- Ir2Ni10Cu3Au (Pmmm, No. 47): r2SCAN N(E) within ~0.4 eV of EF 1.036 states/eV per atom
- BaSrAu4 (P6/mmm), neutral Au vacancy, 24-atom cell, from the pure elements: r2SCAN formation energy E_f 1.05 eV
- Ta14AuS2 (R-3, No. 148), point defect Te_S, 1/4 substitution: r2SCAN substitution energy 3.45 eV
- HfNi2B2 (I4/mmm), (100) surface, 6.8 Å film: PBEsol N(E) within ~0.2 eV of EF 0.998 states/eV per atom
- NaPbIrH6 (F-43m, No. 216): PBEsol (remark: without LO-TO splitting) highest Γ-point phonon frequency 1987 1/cm
- ScCu2O4 (C2/c, No. 15), point defect Zr_Sc, 1/4 substitution: PBEsol+DMFT largest long-lived d-shell local moment in the paramagnetic state 0.503 Bohr magnetons, maximum instantaneous local moment of a d shell 0.883 Bohr magnetons
- monoclinic wolframite-type CuWO4 (010) (P2/c, No. 13), 11.0 Å slab: HSE06 (remark: not the ground state) ionization potential (IP) 9.14 eV
- Ti2RhN (11-20) (R-3m, No. 166), 5.8 Å slab: PBEsol surface energy γ 2.51 J m-2